Computed values

CaCu₂Zn₉ (P6/mmm, #191), neutral Cu vacancy, 36-atom simulation cell, with respect to the elemental phases | DFT-PBEsol | defect formation enthalpy ΔHf: 0.79 eV
RbMnSe₂ (I4̄m2, #119), neutral Rb vacancy, 36-atom simulation cell, with respect to the elemental phases | DFT-r2SCAN | defect formation enthalpy ΔHf: 2.92 eV
Ni₂Se₃ (R3̄c, #167), neutral Se interstitial, 30-site supercell, μ_Ni at the Ni-rich limit | MACE-MPA-0 (machine-learned potential) | defect formation enthalpy ΔHf: 2.22 eV
BaCuBiAs (P4/nmm), neutral As-on-Cu antisite, 32-atom cell, from the pure elements | r2SCAN+D4 | defect formation enthalpy ΔHf: 0.70 eV
W₂Mo₂Ir₃Pt (Pmm2, #25), neutral Pt-on-Mo antisite, 32-atom simulation cell, with respect to the elemental phases | DFT-HSE06 (remark: doubtful: it includes the strain energy of another functional's geometry) | defect formation enthalpy ΔHf: 0.35 eV
La₂Zn₄Ga₃Sn (P4̄m2, #115), neutral Zn interstitial, 30-atom simulation cell, with respect to the elemental phases | SevenNet-0 (machine-learned potential) (remark: doubtful) | defect formation enthalpy ΔHf: 1.02 eV
AsOF (Pna2₁, #33), neutral O vacancy, 24-atom simulation cell, with respect to the elemental phases | rVV10 (remark: doubtful: it relaxed to a cell whose proportions differ from the given one's by over 8%) | defect formation enthalpy ΔHf: 3.18 eV
Li2ReO3 (R-3c), neutral Li interstitial, 48-atom cell, from the pure elements | DFT-PBEsol (remark: doubtful) | defect formation enthalpy ΔHf: 0.69 eV
MgCu₉Sn₂ (C2/m, #12), neutral Cu-on-Sn antisite, 36-atom simulation cell, with respect to the elemental phases | DFT-r2SCAN | defect formation enthalpy ΔHf: 0.31 eV
Hf2ZrRhAu2Al3 (Amm2), neutral Hf-on-Al antisite (site 2 of 2), 36-atom cell, from the pure elements | r2SCAN+SOC (remark: doubtful: it includes the strain energy of another functional's geometry) | defect formation enthalpy ΔHf: 1.33 eV
La3Ti4O12 (Amm2), neutral Ti-on-La antisite (site 2 of 3), 38-atom cell, from the pure elements | DFT-r2SCAN | defect formation enthalpy ΔHf: 4.19 eV
Mg3Hf2TaN6 (C2/m), neutral Mg-on-Hf antisite, 36-atom cell, from the pure elements | PET-OMAD-S (machine-learned potential) | defect formation enthalpy ΔHf: 1.46 eV
MgLa2InN (P4/mmm), neutral Mg vacancy, 30-atom cell, from the pure elements | rev-vdW-DF2 (remark: doubtful: it includes the strain energy of another functional's geometry) | defect formation enthalpy ΔHf: 1.39 eV
V₅Ga₃ (I4̄m2, #119), neutral Ga vacancy (next to 2 Ga and 10 V), 32-site supercell, μ_V at the V-rich limit | DFT-r2SCAN | defect formation enthalpy ΔHf: 2.35 eV
RbK₂LaI₆ (R3, #146), neutral La-on-K antisite (site 2 of 2), 30-atom simulation cell, with respect to the elemental phases | DFT-HSE06 (remark: doubtful: it includes the strain energy of another functional's geometry) | defect formation enthalpy ΔHf: 1.61 eV
Ru₆Pt (C2/m, #12), neutral C interstitial, 35-site supercell, μ_Ru at the Ru-rich limit | BEEF-vdW (remark: doubtful: it includes the strain energy of another functional's geometry) | defect formation enthalpy ΔHf: 0.77 eV
Ba₂GaTe₄ (P2₁/m, #11), neutral Te vacancy (site 3 of 3), 28-atom simulation cell, with respect to the elemental phases | DFT-r2SCAN (remark: doubtful) | defect formation enthalpy ΔHf: 0.86 eV
Cd₄HgZnTe₆ (Cm, #8), neutral Zn-on-Te antisite (site 5 of 6), 36-atom simulation cell, with respect to the elemental phases | PBEsol+D3 (remark: doubtful: it includes the strain energy of another functional's geometry) | defect formation enthalpy ΔHf: 3.40 eV
Pd3Au (I4/mmm), neutral Au-on-Pd antisite (site 2 of 2), 32-atom cell, Au-rich | DFT-r2SCAN | defect formation enthalpy ΔHf: -0.23 eV
Ba₃Mg₂In₇ (C2/m, #12), neutral Mg vacancy, 36-atom simulation cell, with respect to the elemental phases | vdW-DF2 (remark: doubtful: it includes the strain energy of another functional's geometry) | defect formation enthalpy ΔHf: -0.13 eV
ordered RuGe₀.₁₂₅Si₀.₈₇₅ (P4/mmm, #123), neutral Ru vacancy (next to 8 Si), 32-atom simulation cell, with respect to the elemental phases | MACE-MPA-0 (machine-learned potential) | defect formation enthalpy ΔHf: 2.26 eV
ordered InTe₀.₅Se₀.₅ (P3m1, #156), neutral Se vacancy (site 2 of 2), 32-atom simulation cell, with respect to the elemental phases | rev-vdW-DF2 | defect formation enthalpy ΔHf: 2.48 eV
SrAg₆Zn₆ (C2/m, #12), neutral Zn-on-Ag antisite (site 2 of 3), 26-atom simulation cell, with respect to the elemental phases | GAM (remark: doubtful: it includes the strain energy of another functional's geometry) | defect formation enthalpy ΔHf: -0.11 eV
Sr₃NbAl₂O₉ (P3̄m1, #164), neutral Sr vacancy (site 2 of 2), 45-atom simulation cell, with respect to the elemental phases | DFT-PBEsol | defect formation enthalpy ΔHf: 8.87 eV
Ca₄GeSe₅ (I4, #79), neutral Ge-on-Ca antisite, 30-atom simulation cell, with respect to the elemental phases | vdW-DF3-opt2 (remark: doubtful: it includes the strain energy of another functional's geometry) | defect formation enthalpy ΔHf: 3.99 eV
Hf5TiN6 (R32), neutral B interstitial, 48-atom cell, from the pure elements | DFT-HSE06 (remark: doubtful: it includes the strain energy of another functional's geometry) | defect formation enthalpy ΔHf: 4.34 eV
Sr₂YAgSe₄ (P2/m, #10), neutral Y-on-Ag antisite, 32-atom simulation cell, with respect to the elemental phases | r2SCAN+rVV10 (remark: doubtful: it includes the strain energy of another functional's geometry) | defect formation enthalpy ΔHf: -3.10 eV
AlB3P2As2 (P3m1), neutral As vacancy (4-fold site), 32-atom cell, from the pure elements | DFT-r2SCAN | defect formation enthalpy ΔHf: 0.21 eV
SrCo₂N₂ (I4/mcm, #140), neutral Co vacancy, 30-atom simulation cell, with respect to the elemental phases | r2SCAN+rVV10 | defect formation enthalpy ΔHf: 0.87 eV
VTa₄NbC₆ (P3̄m1, #164), neutral vanadium vacancy, 48-atom simulation cell, with respect to the elemental phases | DFT-PBEsol (remark: doubtful) | defect formation enthalpy ΔHf: 4.78 eV
Ba₂Au₄AgSi₃ (P4̄m2, #115), neutral Ba vacancy, 30-atom simulation cell, with respect to the elemental phases | DFT-HSE06 (remark: doubtful: it includes the strain energy of another functional's geometry) | defect formation enthalpy ΔHf: 3.58 eV
Ag3Sn (I4/mmm), neutral Ag vacancy (site 1 of 2), 32-atom cell, Ag-rich | DFT-HSE06 (remark: doubtful: it includes the strain energy of another functional's geometry) | defect formation enthalpy ΔHf: 0.29 eV